Calculated properties

Task: estimate the rev-vdW-DF2 result for C2H2 on clean Ru(0001) (molecular adsorption, coverage 0.99 nm⁻²) (remark: the same calculation in r2SCAN+rVV10 missed its lab check).
Answer: electronic adsorption energy ΔE_ads, exothermic negative -3.21 eV

Task: estimate the ωB97M-V//r²SCAN+rVV10 result for C2H4 adsorbate on Si–CH3-functionalized α-cristobalite SiO2(101) (Si–CH3: 4.9 nm⁻²) (molecular adsorption, coverage 0.61 nm⁻²) (remark: not checked against measurements).
Answer: electronic adsorption energy ΔE_ads, exothermic negative -0.22 eV

Q: What does RPBE-D3//r²SCAN+rVV10 give for ZrCl4 adsorbed on amorphous HfO2 with 6.7 F per nm² (molecular adsorption, coverage 0.84 nm⁻²) (remark: not checked against measurements; one small patch, and a learned potential made the glass; the surface is metastable, as it has a lower form; a bond of the surface opens)?
A: The electronic adsorption energy ΔE_ads, exothermic negative is -1.34 eV.

Q: What does rev-vdW-DF2 give for adsorbed SiH2 on the NH-terminated TiN(111) surface, with NH groups occupying all of the next N positions (molecular adsorption, coverage 1.08 nm⁻²) (remark: not checked against measurements; an idealized termination)?
A: The electronic adsorption energy ΔE_ads, exothermic negative is -2.97 eV.

Task: estimate the HSE06-D3//r²SCAN+rVV10 result for acetic acid adsorbed on Si(100)-(2×1), with one NH2 and one H on each dimer, and every NH2 on the same side of the row (molecular adsorption, coverage 0.85 nm⁻²) (remark: not checked against measurements; at best metastable, as a reacted form is lower in r2SCAN+rVV10).
Answer: electronic adsorption energy ΔE_ads, exothermic negative -0.73 eV

Q: What does r²SCAN+rVV10 give for CHF3 adsorbed on amorphous Si3N4 with 4.3 NH2 and 4.3 NH per nm² (coverage 0.86 per nm², intact) (remark: not checked against measurements; one small patch, and a learned potential made the glass; the surface is metastable, as it has a lower form)?
A: The electronic adsorption energy ΔE_ads, exothermic negative is -0.57 eV.

Q: What does r²SCAN+rVV10 give for adsorbed TaCl5 on amorphous Al2O3 at an OH coverage of 7.2 groups per nm² (molecular adsorption, coverage 0.90 nm⁻²) (remark: not checked against measurements; one small patch, and a learned potential made the glass; the surface is metastable, as it has a lower form; a bond of the surface opens)?
A: The electronic adsorption energy ΔE_ads, exothermic negative is -2.13 eV.

Q: What does RPBE//rev-vdW-DF2 give for SiClF3* on the Si-terminated hexagonal MoSi2(10-11) surface (remark: the same calculation in rev-vdW-DF2 missed its lab check)?
A: The adsorbate binding energy (negative = attractive) is 0.12 eV and the E_f (vs. HF(g), SiH4(g), HCl(g), H2(g)) is -4.04 eV.

Task: estimate the RPBE//rev-vdW-DF2 result for MoCl5 adsorbed on Mo(110) precovered with 5.3 Cl per nm² (1.12 nm² cell) (remark: the same calculation in rev-vdW-DF2 missed its lab check on clean surfaces; the layer rearranges into a higher form than its reference, and a lower one may exist; it may split as it lands).
Answer: adsorbate binding energy (negative = attractive) -1.87 eV

Task: estimate the rev-vdW-DF2//r²SCAN+rVV10 result for (2,4-dimethylpentadienyl)(ethylcyclopentadienyl)ruthenium adsorbed on amorphous Si2N2O with 1.7 NH2, 3.4 OH and 3.4 NH per nm² (molecular adsorption, coverage 0.85 nm⁻²) (remark: not checked against measurements; one small patch, and a learned potential made the glass; the surface is metastable, as it has a lower form).
Answer: electronic adsorption energy ΔE_ads, exothermic negative -0.84 eV

Task: estimate the RPA@PBEsol//r²SCAN+rVV10 result for H2S adsorption on Ge(100)-2×1 with a single Cl on each atom of every dimer (molecular adsorption, coverage 0.78 nm⁻²) (remark: not checked against measurements).
Answer: electronic adsorption energy ΔE_ads, exothermic negative -0.12 eV

Task: estimate the rev-vdW-DF2//r²SCAN+rVV10 result for SiH3(NMe2) adsorbed on fluorinated anatase TiO2(101), with 5.2 terminal F and 5.2 bridging F per nm² (coverage 0.86 per nm², intact) (remark: not checked against measurements; the gap nearly closes, so it's sensitive to the cell and method).
Answer: electronic adsorption energy ΔE_ads, exothermic negative -0.62 eV

Q: What does RPBE//rev-vdW-DF2 give for adsorbed CH3I on Si-terminated Mo3Si(110) (remark: the same calculation in rev-vdW-DF2 missed its lab check)?
A: The adsorbate binding energy (negative = attractive) is -0.14 eV and the formation energy relative to CH4(g), HI(g) and H2(g) is 0.59 eV.

Q: What does RPBE give for chlorine adatom on a clean palladium (111) surface (surface coverage 0.95 /nm²) (remark: the same calculation in r2SCAN+rVV10 missed its lab check)?
A: The electronic adsorption energy ΔE_ads, exothermic negative is -2.71 eV and the ΔE_ads relative to ½ Cl2(g) is -1.41 eV.

Task: estimate the r²SCAN+rVV10//rev-vdW-DF2 result for Hacac adsorbed on Al-terminated RuAl(100) (Hacac: acetylacetone (enol)) (remark: the same calculation in rev-vdW-DF2 missed its lab check; some starts fell apart, so it may be short-lived).
Answer: adsorbate binding energy (negative = attractive) -2.64 eV and formation energy relative to CH4(g), H2O(g) and H2(g) 3.38 eV

Q: What does r²SCAN+rVV10 give for TiI4 on p(2×2)-O/Ir(111), 0.25 ML O in fcc hollows (molecular adsorption, coverage 0.98 nm⁻²) (remark: not checked against measurements; at best metastable, as a reacted form is lower in r2SCAN+rVV10; a bond of the surface opens)?
A: The electronic adsorption energy ΔE_ads, exothermic negative is -4.35 eV.